First-principles data

Tl<sub>4</sub>Ba<sub>3</sub>Se<sub>5</sub> [R-3m] by HSE06 → theoretical band gap 2.12 eV